First-principles data

According to DFT (PBE), rhombohedral ordered Ba₀.₅Sr₀.₅TiO₃ [R3m, #160] (remark: doubtful: the cell and its end members may not have kept one structure) has a mixing enthalpy with respect to R3m BaTiO₃ and R3m SrTiO₃ of 9.363 meV atom⁻¹.